Simulation summary

Sr2HfS4 (Pbam), (100) surface, 10.9 Å film
functional: PBEsol
ionization potential: 5.06 eV